DFT results

| Formula | Space group | Method | net magnetization [μB/atom] |
|---|---|---|---|
| K2GeF6 | P63mc | r²SCAN | 0.0 |
| cubic ThRh3 | Pm-3m, cubic | GGA-PBE | 0.0 |
| orthorhombic Mg2Cu | Fddd, orthorhombic | r²SCAN | 0.0 |
| tetragonal Ba2Ir | P4_2/mnm, tetragonal | GGA-PBE | 0.2 |
| monoclinic LaYAl2O6 | P2_1/c, monoclinic | r²SCAN | 0.0 |
| HgTa2O6 | P-31m | r²SCAN+rVV10 | 0.0 |
| Ca2P2O7 | P21/c | r²SCAN | 0.0 |
| BaCu2 | Fd-3m | GGA-PBE | 0.0 |